First-principles data

In experiments on Ba4Ga4SnSe12 (P-421c), a = 13.607, c = 6.51 Å (tetragonal). Ba4Ga4SnSe12 in P-421c, tetragonal was studied in r2SCANh, where its lattice constant a equals 13.761 Å and its lattice constant c equals 6.533 Å.